DFT results

* dissociation of SiH2OC(CF3)(CHC(CF3)(O))* into hfac* and SiH2* on the Rh(100) surface, hfac: hexafluoroacetylacetonate: r2SCAN+rVV10//rev-vdW-DF2 (remark: the same calculation in rev-vdW-DF2 missed its lab check; the saddle is mainly another motion than the bond's breaking; a reactant or product has no intact minimum; further bonds break past the saddle) Ea from the adsorbed reactant 0.02 eV
* reaction Ir(MeCp)(chd)* → Ir(cyclo[CH2CHCHCHCHCH])(MeCp)* + H* on Ir(211), chd: 1,3-cyclohexadiene: RPBE//rev-vdW-DF2 (remark: an adsorbate's ring lies on the surface, and has nearly left its metal; DFT didn't follow the whole path) Ea from the adsorbed reactant 0.99 eV
* reaction cyclo[CCCHCHCH]* → CCHCHCHC* on Mo(110) precovered with 10.7 O per nm², surface cell area 1.12 nm²: rev-vdW-DF2 (remark: this method missed its lab check on clean surfaces' barriers; the layer has a lower arrangement that the search missed) Ea from the adsorbed reactant 0.72 eV, TS energy shift, covered minus clean surface, gas-referenced 0.89 eV
* surface reaction Ru(PF3)5(ads) → Ru(PF3)4(ads) + PF3(ads) on NH-covered Ru(0001) (5.7 NH per nm²), surface cell area 1.59 nm²: RPBE//rev-vdW-DF2 (remark: only an estimate, as no saddle converged; the reactant is unbound in this method, so this means little) Ea from the adsorbed reactant 1.35 eV